{"formula": "marcasite-type RuAs2(100) surface", "case": "thickness t = 5.4 Å", "xc": "GGA-PBEsol", "surface energy [J/m²]": 2.2}
{"formula": "WC-type NbN(11-20) surface", "case": "thickness t = 8.8 Å", "xc": "PET-OMAD-S (machine-learned potential)", "surface energy [J/m²]": 2.8}
{"formula": "Ti", "sg": "P6/mmm", "case": "(10-10) surface, 18.5 Å film", "xc": "MEAM (force field)", "surface energy [J/m²]": 2.8, "expt.": "Ti (phase not stated): mean surface energy = 1.7 J/m² (high temperature, printed temperature unit doubtful)"}
{"formula": "trigonal In3P2Sb(11-20) surface", "sg": "P3m1", "case": "thickness t = 4.3 Å", "xc": "revPBE", "remark": "doubtful: it includes the strain energy of another functional's geometry", "surface energy [J/m²]": 0.3}
{"formula": "zinc-blende AlSb(110) surface", "case": "thickness t = 13.1 Å", "xc": "GGA-PBEsol", "surface energy [J/m²]": 0.6}
{"formula": "α-ZrSi(001) surface", "case": "thickness t = 10.6 Å", "xc": "MACE-MPA-0 (machine-learned potential)", "surface energy [J/m²]": 2.2}
{"formula": "TiWSi4", "sg": "F222", "case": "(110) surface, 4.0 Å film", "xc": "optB86b-vdW", "remark": "doubtful: it includes the strain energy of another functional's geometry", "surface energy [J/m²]": 2.2}
{"formula": "ilmenite MgSnO3(0001) surface", "case": "thickness t = 18.8 Å", "xc": "DFT-LDA", "surface energy [J/m²]": 1.2}
{"formula": "Sc2TiSiO7", "sg": "Cm", "case": "(010) surface, 12.9 Å film", "xc": "GGA-PBE", "remark": "doubtful: it includes the strain energy of another functional's geometry", "surface energy [J/m²]": 1.2}
{"formula": "TaSi3C4", "sg": "P3m1", "case": "(11-20) surface, 4.7 Å film", "xc": "r²SCAN", "remark": "doubtful: it includes the strain energy of another functional's geometry", "surface energy [J/m²]": 2.5}
{"formula": "orthorhombic Ta2O5(010) surface", "sg": "Pmmn", "case": "thickness t = 13.1 Å", "xc": "r²SCAN", "remark": "doubtful: it includes the strain energy of another functional's geometry", "surface energy [J/m²]": 0.9}
{"formula": "monoclinic RbAuI3(100) surface", "sg": "C2/m", "case": "thickness t = 17.6 Å", "xc": "GGA-PBEsol", "surface energy [J/m²]": 0.1}
{"formula": "rhombohedral MgCdTe2(11-20) surface", "sg": "R3m", "case": "thickness t = 9.2 Å", "xc": "r²SCAN", "surface energy [J/m²]": 0.3}
{"formula": "NiAl4", "sg": "R-3m", "case": "(10-11) surface, 7.3 Å film", "xc": "GGA-PBE", "surface energy [J/m²]": 1.0}
{"formula": "HfTi3N4", "sg": "C2/m", "case": "(010) surface, 6.1 Å film", "xc": "GGA-PBEsol", "surface energy [J/m²]": 3.0}
{"formula": "tetragonal Ga3P2As(100) surface", "sg": "I-4m2", "case": "thickness t = 5.8 Å", "xc": "GGA-PBE", "remark": "doubtful: it includes the strain energy of another functional's geometry", "surface energy [J/m²]": 0.7}